First-principles data

HF$_{2}$⁻-mediated Si–N bond breaking in the SiF$_{3}$-N(SiH$_{3}$)$_{2}$ cluster model of silicon nitride in water, 1 M etchant, 6 more waters treated explicitly, associative channel
functional: ωB97M-V/SMD//B3LYP-D4
remark: this method missed its lab check; no saddle was found, so a constrained structure stands in for it
relative electronic energy of TS1 (Si–F bond forming, separated reactants = 0): -13.3 kJ mol⁻¹

aqueous cleavage of the Si-H bond of Si-H on the dimer of a nine-atom cage cut from Si(100) and capped with H (a cluster model of silicon) by F⁻, 1 M etchant, 3 more waters treated explicitly, associative channel
functional: ωB97M-V/SMD//B3LYP-D4
remark: this method missed its lab check
relative electronic energy of TS1 (Si–F bond forming, separated reactants = 0): 4.3 kJ mol⁻¹
electronic energy of INT (adduct) relative to infinitely separated reactants: -12.8 kJ mol⁻¹
electronic energy of TS2 (Si–H bond cleavage and H transfer) relative to separated reactants: 89.3 kJ mol⁻¹

the aqueous oxidation of the Al-P bond of AlCl2(H2O)-PH2 (a cluster model of AlP) by Br2, 3 further explicit waters, etchant at 1 mol/L, multistep oxidation
functional: ωB97M-V/SMD//B3LYP-D4
remark: this method missed its lab check; no saddle was found, so a constrained structure stands in for it; includes the metal's uptake of water; the metal may hold too few waters
electronic energy of the first transition state relative to the separated reactants (P-Br forms and Br-Br breaks): -58.3 kJ/mol

wet-etch step in which aqueous OH⁻ breaks the Si-H bond of the silicon model cluster SiH(SiH$_{3}$)F-H, 1 M etchant, 3 more waters treated explicitly, associative channel
functional: ωB97M-V/SMD//B3LYP-D4
remark: this method missed its lab check; no saddle was found, so a constrained structure stands in for it
E$_{el}$(TS1) − E$_{el}$(separated reactants) for Si–O bond formation with H transfer: -21.0 kJ mol⁻¹
ΔE$_{elec}$ of the Si–H bond-breaking transition state TS2 vs. separated reactants: -26.9 kJ mol⁻¹